We ran r2SCAN+rVV10 on Fm-3m CaF2(111) on Pnma YF3(101) and found that its W_sep is 0.87 J/m^2, its minimum distance across the interface d_min is 2.21 Å and its interface dipole potential is -0.60 eV.
We ran r2SCAN+rVV10 on the SiO2 (110) [I-42d]/cubic ZnS (110) interface and found that its W_sep is 0.77 J/m^2, its minimum distance across the interface d_min is 1.88 Å and its interface dipole potential is 0.04 eV.
We ran r2SCAN+rVV10 on the zircon-type HfSiO4 (100)/Rh (111) interface (remark: this method failed a lab check: a work of adhesion's change between two substrates) and found that its W_sep is 1.09 J/m^2, its work of adhesion (capped at twice the metal surface energy) is 1.09 J/m^2 and its angle of contact is 126 °.
We ran r2SCAN+rVV10 with HSE06 band edges on PrOI (001)/RuTe2 (100) (remark: 4f levels left out) and found that its valence band discontinuity ΔEv (positive if higher in PrOI) is -1.21 eV and its conduction band discontinuity ΔEc (positive if higher in PrOI) is 2.41 eV.
When LiBr (100)/HfSiO4 (101) is calculated with r2SCAN+rVV10 with HSE06 band edges, the valence band discontinuity ΔEv (positive if higher in LiBr) is 1.28 eV and the conduction band discontinuity ΔEc (positive if higher in LiBr) is 0.12 eV.
We ran r2SCAN+rVV10 on the V3S (100)/GeS (100) interface (remark: this method failed a lab check: work of separation) and found that its W_sep is 1.86 J/m^2.
We ran r2SCAN with HSE06 band edges on the BiRu/a-SiO2 interface (remark: a learned potential made the glass; doubtful) and found that its φBp is 5.325 eV.
When Li on O-terminated diamond(111) is calculated with r2SCAN with HSE06 band edges (remark: this method failed its lab check), the φBn is 4.32 eV and the φBp is 0.97 eV.
When PtSe2 (0001)/InPO4 (010) is calculated with r2SCAN+rVV10 with HSE06 band edges (remark: this method failed a lab check: a barrier's change between two metals on one substrate), the φBn is 0.53 eV and the φBp is 4.00 eV.
When cubic CdSe (110)/CuGaTe2 (110) is calculated with r2SCAN+rVV10 with dielectric-dependent hybrid r2SCAN band edges (remark: this method missed its lab check), the conduction band discontinuity ΔEc (positive if higher in CdSe) is -0.75 eV.
We ran r2SCAN+rVV10 on the FeNi (100)/ZnFe2O4 (110) interface (remark: this method failed a lab check: work of separation) and found that its W_sep is 2.44 J/m^2.
We ran DFT (r2SCAN) on the largely disordered SrTi/a-HfO2 interface, with 4.5 interfacial O atoms per nm² (remark: a learned potential made the glass) and found that its vacuum WF of the gate electrode with the dielectric removed is 2.884 eV.